We ran PBEsol on AlGa<sub>5</sub>P<sub>6</sub> (#8) ((001) in-plane biaxial strain of +3%) and found that its hole effective mass (harmonic mean over directions) is 0.275 m_e, its strain-induced change in total energy is 16.84 meV atom⁻¹ and its half-trace of the in-plane stress tensor (compression negative) is 4.406 GPa.
We ran PBEsol on hexagonal Ca2AsBr (P-6m2, #187) and found that its lowest optical-branch frequency at the BZ center (negative for an imaginary mode) is 75.49 cm⁻¹.